Calculated properties

[PBEsol] Al2W (I4/mmm): V/N = 15.2 Å³ per atom
[PBE+D3(BJ)] Zn2PCl (P3m1), under biaxial strain of -0.75% in the (0001) plane: calculated bandgap = 0.00 eV